1. bilayer of WSiGeN4 (N-Si-N-W-N-Ge-N from the bottom) in AbBcBbA CbBaBbC stacking, atomic planes listed from the bottom, A/B/C for anions and a/b/c for cations: HSE06 on r2SCAN+rVV10 geometries (remark: not checked against measurements) E_VBM(Γ) − E_vac (top side) -5.843 eV, projected weight of the highest-energy valence band state on layer 1 from the bottom 1 %, projected weight of the highest-energy valence band state on layer 2 from the bottom 99 %, conduction band edge at K with respect to the vacuum level above the slab -4.120 eV, contribution of layer 1 from the bottom to the conduction band minimum 100 %, contribution of layer 2 from the bottom to the conduction band minimum 0.00 %